Q: What does r²SCAN give for Mn substituting for Ti in TiTaAlC (P-6m2) (1 in 8)?
A: The lattice parameter a is 3.051 Å, the unit cell dimension c is 13.81 Å, the average bond length at the dopant site (3 nearest neighbors) is 2.111 Å and the relative change in mean atomic volume is -0.594 %.

Task: estimate the r²SCAN result for cubic ordered Zn0.25Cd0.75Se (P-43m, #215).
Answer: lattice parameter a 6.018 Å

Q: What does HSE06+D3 give for Bi2S2Te (R3m)?
A: The lattice parameter a is 4.118 Å, the unit cell dimension c is 29.37 Å, the crystallographic density Dx is 7.042 g/cm3, the mean distance to the closest neighbouring atom is 2.884 Å and the mean spacing of neighbouring layers is 9.791 Å.

Task: estimate the r²SCAN result for a substitutional lithium impurity at the titanium site (Li_{Ti}) (7-fold site) in tetragonal Ti5Te4 (I4/m, #87) (1 in every 15 substituted).
Answer: lattice parameter a 10.21 Å, unit cell dimension c 3.796 Å, average bond length at the dopant site (7 nearest neighbors) 2.859 Å and relative change in mean atomic volume 1.382 %

Q: What does r2SCAN+D3(BJ) give for a substitutional phosphorus impurity at the selenium site (P_{Se}) (site 3 of 3) in monoclinic Hf2SnSSe5 (Cm, #8) (1 in every 30 substituted)?
A: The lattice parameter a is 6.534 Å, the b-axis length is 11.24 Å, the unit cell dimension c is 6.192 Å, the average bond length at the dopant site (3 nearest neighbors) is 2.556 Å and the relative change in mean atomic volume is -0.940 %.

Task: estimate the r²SCAN result for Bi substituting for Te in K2SnSeTe (P21/m) (25% Bi).
Answer: lattice parameter a 9.236 Å, b-axis length 4.410 Å, unit cell dimension c 9.891 Å, average bond length at the dopant site (2 nearest neighbors) 2.981 Å and relative change in mean atomic volume -0.300 %

Q: What does r²SCAN give for a substitutional boron impurity at the germanium site (B_{Ge}) in stannite copper cadmium germanium sulfide (1 in every 4 substituted)?
A: The lattice parameter a is 5.440 Å, the unit cell dimension c is 10.34 Å, the average bond length at the dopant site (4 nearest neighbors) is 1.960 Å and the relative change in mean atomic volume is -3.335 %.

Q: What does r2SCAN+D3(BJ) give for a substitutional titanium impurity at the tantalum site (Ti_{Ta}) (site 2 of 3) in 4H(a)-tantalum diselenide (1 in every 16 substituted)?
A: The lattice parameter a is 3.453 Å, the unit cell dimension c is 25.69 Å, the average bond length at the dopant site (6 nearest neighbors) is 2.580 Å and the relative change in mean atomic volume is 0.262 %.

Q: What does PBEsol give for orthorhombic WRhCo2 (Amm2, #38)?
A: The lattice parameter a is 4.137 Å, the b-axis length is 5.211 Å and the unit cell dimension c is 9.038 Å.

Task: estimate the r²SCAN result for rock salt vanadium nitride (Fm-3m, #225).
Answer: lattice parameter a 4.100 Å, crystallographic density Dx 6.260 g/cm3, mean distance to the closest neighbouring atom 2.050 Å and mean nearest-neighbour (NN) distance of vanadium for a coordination number of 6 2.050 Å
Experimentally, it has a = 4.13 Å (B1 (rock-salt), approximate composition) and a density of 6.13 g/cm³ (rock-salt (B1), theoretical density from lattice constant).

Q: What does PBEsol give for a substitutional lutetium impurity at the gadolinium site (Lu_{Gd}) in cubic Laves phase GdNi2 (1 in every 8 substituted)?
A: The lattice parameter a is 7.064 Å, the average bond length at the dopant site (16 nearest neighbors) is 2.945 Å and the relative change in mean atomic volume is -0.561 %.

Task: estimate the r²SCAN result for a substitutional antimony impurity at the lithium site (Sb_{Li}) in trigonal lithium niobate (1 in every 8 substituted).
Answer: lattice parameter a 5.261 Å, unit cell dimension c 13.87 Å, average bond length at the dopant site (6 nearest neighbors) 2.243 Å and relative change in mean atomic volume 4.721 %

Task: estimate the r²SCAN result for a substitutional antimony impurity at the tantalum site (Sb_{Ta}) (next to 6 N) in orthorhombic Ta2Nb4CN5 (Pmm2, #25) (1 in every 8 substituted).
Answer: lattice parameter a 2.889 Å, b-axis length 2.972 Å, unit cell dimension c 15.43 Å, average bond length at the dopant site (6 nearest neighbors) 2.377 Å and relative change in mean atomic volume 1.016 %

Task: estimate the r²SCAN result for Hg substituting for B in Ga3BAs4 (P1) (1 in 4).
Answer: lattice parameter a 3.905 Å, b-axis length 6.755 Å, unit cell dimension c 6.760 Å, average bond length at the dopant site (4 nearest neighbors) 2.602 Å and relative change in mean atomic volume 3.761 %

Task: estimate the r²SCAN result for tetragonal ordered Ba0.75Ca0.25 (P4/mmm, #123).
Answer: lattice parameter a 5.020 Å and unit cell dimension c 9.462 Å

Task: estimate the HSE06 result for monoclinic ScInGa2O6 (Cm, #8).
Answer: lattice parameter a 12.73 Å, b-axis length 3.196 Å and unit cell dimension c 6.059 Å

Task: estimate the r²SCAN result for a substitutional tellurium impurity at the arsenic site (Te_{As}) in tetragonal ordered In0.75Al0.25As (I-42m, #121) (1 in every 16 substituted).
Answer: lattice parameter a 6.055 Å, unit cell dimension c 12.06 Å, average bond length at the dopant site (4 nearest neighbors) 2.848 Å and relative change in mean atomic volume 2.647 %

Task: estimate the r²SCAN result for a substitutional selenium impurity at the bromine site (Se_{Br}) in cubic Fr2LaAgBr6 (Fm-3m, #225) (1 in every 18 substituted).
Answer: lattice parameter a 11.50 Å, average bond length at the dopant site (2 nearest neighbors) 2.693 Å and relative change in mean atomic volume -1.216 %

Task: estimate the r²SCAN result for monoclinic Cu5Si10Ge2P13 (Cm, #8) (near pair).
Answer: lattice parameter a 12.03 Å, b-axis length 11.23 Å, unit cell dimension c 8.973 Å and closest separation of the Ge atom pair 3.185 Å

Task: estimate the r²SCAN result for Al substituting for Sn (next to 2 Si and 2 Sn) in Sn4Ge3Si9 (Pm) (1 in 8).
Answer: lattice parameter a 7.076 Å, b-axis length 4.018 Å, unit cell dimension c 13.49 Å, average bond length at the dopant site (4 nearest neighbors) 2.523 Å and relative change in mean atomic volume -1.200 %

Q: What does PBEsol give for a (101) surface slab of TiBi2 (film thickness ~9 Å)?
A: The lattice parameter a is 5.716 Å, the b-axis length is 5.716 Å, the mean distance to the closest neighbouring atom is 2.817 Å and the z_max − z_min of the atomic positions is 7.403 Å.

Q: What does r²SCAN give for a substitutional molybdenum impurity at the ruthenium site (Mo_{Ru}) in orthorhombic ruthenium diboride (1 in every 8 substituted)?
A: The lattice parameter a is 2.884 Å, the b-axis length is 4.632 Å, the unit cell dimension c is 4.056 Å, the average bond length at the dopant site (8 nearest neighbors) is 2.223 Å and the relative change in mean atomic volume is 0.566 %.

Q: What does r²SCAN give for Y2NiPdAs2 (Pmc21)?
A: The lattice parameter a is 4.148 Å, the b-axis length is 7.234 Å, the unit cell dimension c is 7.649 Å, the crystallographic density Dx is 7.131 g/cm3, the mean distance to the closest neighbouring atom is 2.575 Å and the mean nearest-neighbour (NN) distance of nickel for a coordination number of 3 is 2.329 Å.

Q: What does r²SCAN give for a substitutional sodium impurity at the magnesium site (Na_{Mg}) in wurtzite magnesium telluride (1 in every 18 substituted)?
A: The lattice parameter a is 4.577 Å, the unit cell dimension c is 7.525 Å, the average bond length at the dopant site (4 nearest neighbors) is 3.014 Å and the relative change in mean atomic volume is 1.225 %.

Task: estimate the r²SCAN result for a substitutional zirconium impurity at the lanthanum site (Zr_{La}) in tetragonal LaRuFeSi2 (I-4m2, #119) (1 in every 5 substituted).
Answer: lattice parameter a 4.115 Å, unit cell dimension c 9.733 Å, average bond length at the dopant site (18 nearest neighbors) 3.196 Å and relative change in mean atomic volume -3.554 %

Task: estimate the PBEsol result for a substitutional lanthanum impurity at the neptunium site (La_{Np}) in cubic NpCo2 (Fd-3m, #227) (dopant: La, 12.5%).
Answer: lattice parameter a 6.845 Å, average bond length at the dopant site (16 nearest neighbors) 2.930 Å and relative change in mean atomic volume 2.012 %

Task: estimate the r²SCAN result for Au substituting for Ni in SrPtNiGa2 (Cmme) (1 in 6).
Answer: lattice parameter a 6.168 Å, b-axis length 6.191 Å, unit cell dimension c 9.987 Å, average bond length at the dopant site (4 nearest neighbors) 2.577 Å and relative change in mean atomic volume 1.669 %

Task: estimate the PBEsol result for a substitutional ruthenium impurity at the iron site (Ru_{Fe}) in D019 Fe3Ga (1 in every 18 substituted).
Answer: lattice parameter a 5.110 Å, unit cell dimension c 4.129 Å, average bond length at the dopant site (12 nearest neighbors) 2.569 Å and relative change in mean atomic volume 1.319 %

Task: estimate the r²SCAN result for a substitutional antimony impurity at the selenium site (Sb_{Se}) (site 2 of 10) in a sheet of ordered Hf0.6Zr0.2Ti0.2Se2 (1 in every 20 substituted).
Answer: lattice parameter a 3.735 Å, b-axis length 16.28 Å, z_max − z_min of the atomic positions 3.453 Å, average bond length at the dopant site (3 nearest neighbors) 2.905 Å and relative variation of the area per atom -0.484 %

Task: estimate the HSE06 result for orthorhombic Fr2CdTe2 (Ibam, #72).
Answer: lattice parameter a 8.142 Å, b-axis length 15.73 Å and unit cell dimension c 7.550 Å

Q: What does r²SCAN give for orthorhombic RbKPtTe2 (Imm2, #44)?
A: The lattice parameter a is 4.004 Å, the b-axis length is 8.079 Å, the unit cell dimension c is 10.55 Å, the crystallographic density Dx is 5.593 g/cm3, the mean distance to the closest neighbouring atom is 3.026 Å and the min. internuclear distance is 2.659 Å.

Task: estimate the r²SCAN result for a substitutional gallium impurity at the tin site (Ga_{Sn}) (site 1 of 2) in rhombohedral ordered Sn0.2Ge0.6Si0.2 (R3m, #160) (1 in every 6 substituted).
Answer: lattice parameter a 4.066 Å, unit cell dimension c 50.40 Å, average bond length at the dopant site (4 nearest neighbors) 2.424 Å and relative change in mean atomic volume -1.875 %